Calculated properties

ordered Hf0.4Zr0.6Se1.4Te0.6 (Cm) | r²SCAN+D3(BJ) | avg. interlayer spacing 6.414 angstrom
HfSnS4 (C2/c) | HSE06+D3 | avg. interlayer spacing 6.080 angstrom
tin(II) monofluorophosphate (SnPO3F) (P21/c) | r²SCAN+rVV10 | avg. interlayer spacing 6.221 angstrom
Sn2PtS6 (C2/m) | HSE06+D3 | avg. interlayer spacing 5.872 angstrom
WMo2SSe5 (Cm) | HSE06+D3 | avg. interlayer spacing 6.524 angstrom
Hf2VTe6 (C2/m) | r²SCAN+D3(BJ) | avg. interlayer spacing 6.946 angstrom
ordered In0.5Al0.5Cl3 (C2) | HSE06+D3 | avg. interlayer spacing 6.062 angstrom
MoTlOCl4 (C2) | r²SCAN+rVV10 | avg. interlayer spacing 5.558 angstrom
ordered PtS1.5Se0.5 (P2/m) | HSE06+D3 | avg. interlayer spacing 5.229 angstrom
cobalt(III) chloride (CoCl3) (C2/m) | r²SCAN+rVV10 | avg. interlayer spacing 5.641 angstrom
W3S4Te2 (Cm) | r²SCAN+D3(BJ) | avg. interlayer spacing 6.605 angstrom
ZrVS2Se2 (P2/m) | r²SCAN+D3(BJ) | avg. interlayer spacing 5.952 angstrom